Simulation summary

Compound & Space group & Method & Remark & Mixing energy relative to CeRh$_{3}$B and CePt$_{3}$B in the Pm$\bar{3}$m structure [meV atom⁻¹] \\
\hline
Ce2Pt5RhB2 & I4/mmm & r²SCAN & doubtful: it includes the strain energy of another functional's geometry & 11.41 \\